DFT results

bare α-Al$_2$O$_3$ (0001) substrate, C atom (bonded to 3 H and O; one of 4 alike) of intact adsorbed Ti(OMe)4, surface coverage 0.73 nm⁻² | PBEsol ΔSCF on r2SCAN+rVV10 geometries (remark: not checked against measurements) | core-level C 1s binding-energy shift (relative to C bonded to 3 H and O in gaseous Ti(OMe)4) -0.23 eV
(101)-oriented α-cristobalite SiO$_2$ with a single-silanol surface concentration of 4.9 × 10¹⁴ cm⁻², C atom (in C8H24N4O3Ta; bonded to 3 H and N; one of 7 alike) of the adsorbed product of the step O-Ta(NMe2)4* + O3 → O-Ta(NMe2)3(NMeCH2-OOOH)* (earlier: Ta(NMe2)5 binds at O-H and loses NMe2 as HNMe2), surface coverage 0.61 nm⁻² | HSE06 ΔSCF on r2SCAN+rVV10 geometries (remark: not checked against measurements; the product may have lower forms) | C 1s binding energy shift with respect to C bonded to 3 H and N in gaseous pentakis(dimethylamido)tantalum 0.40 eV